Calculated properties

compound & symmetry & method & largest atomic moment [μB] & magnetisation [T] & lead of parallel spins over the best other order [meV per magnetic atom] \\
\hline
VP2O7 & C2/c & r²SCAN & 0.71 & 0.00 & -1 \\